Simulation summary

| Formula | Space group | System | Theory | Remark | Result |
|---|---|---|---|---|---|
| La2Pd4AgSi3 | P-4m2 | Cu substituting for Pd (site 2 of 3), 1 in 16 | DFT (r2SCAN) | - | density of states N(E) averaged over approximately E$_{F}$ ± 0.4 eV 0.519 states/eV per atom |
| Zr$_{3}$TiVN$_{5}$ (0 1 0) | No. 44 | slab thickness = 8.9 Å | DFT (r2SCAN) | not the ground state | average distance from each atom to its closest neighbor 2.141 Å; separation of the film's two opposite outermost atomic planes 6.934 Å; minimum nearest-neighbour distance 2.001 Å |
| Au$_{5}$Ag$_{2}$ (1 0 0) | No. 15 | slab thickness = 12.8 Å | hybrid DFT (HSE06) | - | calculated E$_{g}$ 0.00 eV |
| Ta$_{7}$VC$_{8}$ | No. 2 | substitutional N on the C site (site 4 of 4), sublattice concentration 1/16 | N12 | doubtful: it includes the strain energy of another functional's geometry | ΔE$_{sub}$ -0.87 eV |
| ScRu$_{2}$Ga$_{2}$ | No. 127 | - | r²SCAN+SOC | - | density of states N(E) averaged over approximately E$_{F}$ ± 0.4 eV 0.377 states/eV per atom |
| KP$_{2}$BiS$_{6}$ | No. 4 | substitutional Br on the S site (site 2 of 6), sublattice concentration 1/24 | MS-PBEl | doubtful: it includes the strain energy of another functional's geometry | ΔE$_{sub}$ 0.80 eV |
| Sr$_{2}$HfTiO$_{6}$ | No. 12 | substitutional In on the Ti site, sublattice concentration 1/4 | r²SCAN+D3(BJ)-ATM | - | M$_{tot}$ per cell 1 μ_B; largest on-site spin moment 0.112 μ_B |
| LaRhPdP$_{2}$ | No. 129 | - | DFT (r2SCAN) | - | calculated E$_{g}$ 0.00 eV |
| CaMg$_{2}$Cu$_{2}$ (0 1 0) | No. 12 | slab thickness = 8.1 Å | hybrid DFT (HSE06) | doubtful: it includes the strain energy of another functional's geometry | surface energy per unit area 0.84 J/m² |
| CoO (10$\bar{1}$0) | No. 186 | slab thickness = 7.0 Å | PBEsol+SOC | not the ground state | surface energy per unit area 0.49 J/m² |
| SrAuAg$_{2}$ | No. 160 | substitutional Cd on the Ag site (10-fold site), sublattice concentration 1/16 | DFT (r2SCAN) | - | ΔE$_{sub}$ -0.15 eV |
| Ca$_{6}$Sc$_{2}$Cu$_{5}$Au$_{3}$ | No. 107 | - | TM | doubtful: it includes the strain energy of another functional's geometry | ΔE$_{f}$ -0.22 eV atom⁻¹ |
| Ca$_{2}$Pt$_{3}$Zn | No. 166 | neutral H at an interstitial site, 24-atom supercell | vdW-DF-cx | - | density of states N(E) averaged over approximately E$_{F}$ ± 0.4 eV 0.336 states/eV per atom |
| Au$_{5}$Zn$_{4}$Ge (1 0 1) | No. 123 | slab thickness = 9.4 Å | DFT (PBEsol) | - | density of states N(E) averaged over approximately E$_{F}$ ± 0.2 eV 0.361 states/eV per atom |
| Ba$_{2}$CoN$_{2}$ (0 1 0) | No. 12 | slab thickness = 8.4 Å | MACE-MPA-0 (machine-learned potential) | - | surface energy per unit area 0.36 J/m² |
| Na$_{2}$ZrSe$_{3}$ (0 1 0) | No. 12 | slab thickness = 17.9 Å | DFT (r2SCAN) | - | electron affinity (EA) 4.56 eV |
| Ti2Te5Se | Pm | - | DFT-LDA | doubtful: it includes the strain energy of another functional's geometry | mixing energy relative to TiSe$_{3}$ and TiTe$_{3}$ in the P21/m structure -7.049 meV atom⁻¹ |
| Ba$_{2}$Au$_{4}$AgSi$_{3}$ | No. 21 | substitutional Ge on the Si site (5-fold site), sublattice concentration 1/9 | DFT (r2SCAN) | - | cell parameter a 6.549 Å; b-axis lattice constant 6.530 Å; c 10.35 Å; ⟨d$_{NN}$⟩ (dopant site, 5-fold coordination) 2.755 Å; atomic volume change ΔΩ/Ω$_{0}$ 0.695 % |
| PdSe$_{6}$I$_{2}$ | - | isolated sheet | DFT-LDA | - | calculated max. energy gap near E$_{F}$ 0.907 eV; calculated highest occupied to lowest unoccupied eigenvalue gap 0.907 eV |
| Sn$_{3}$Ge$_{7}$Si$_{2}$ | No. 5 | neutral missing Sn atom (next to 3 Ge and 1 Sn), 36-atom supercell, elemental reference states | hybrid DFT (HSE06) | doubtful: it includes the strain energy of another functional's geometry | energy of formation 1.72 eV |
| CaPtGeSi2 | I4mm | - | DFT (PBEsol) | - | B$_{0}$ 105 GPa |
| Cd$_{4}$AsSe$_{2}$I (1 0 0) | No. 121 | slab thickness = 12.4 Å | hybrid DFT (HSE06) | - | calculated E$_{g}$ 1.78 eV |
| TiMo$_{3}$Te$_{8}$ | No. 187 | neutral missing Te atom (site 1 of 4), 36-atom supercell | r²SCAN+rVV10 | - | density of states N(E) averaged over approximately E$_{F}$ ± 0.4 eV 0.332 states/eV per atom |
| CeCuOTe | No. 129 | - | DFT (r2SCAN) | - | cell volume per atom 20.0 Å³ per atom |